{"compound": "parallel AbC BccB stacking of a GaSe-prototype AlS layer on a PtS2 layer", "system": "sites lettered from the bottom, anions in capitals, strained to a common lattice", "method": "LDA", "remark": "not checked against measurements", "energy relative to AbC AbbA stacking [meV per unit cell]": 4.73, "distance from the top atomic plane of the lower layer to the bottom atomic plane of the upper layer [Å]": 2.987, "electrostatic potential difference (vacuum above minus vacuum below) [mV]": 148.7, "rigid-layer shear mode frequency [1/cm]": 18.7, "out-of-plane rigid-layer mode frequency [1/cm]": 36.5}